Simulation summary

DFT (r2SCAN) run on FeB-type YCu finished: V/N = 21.5 Å^3/atom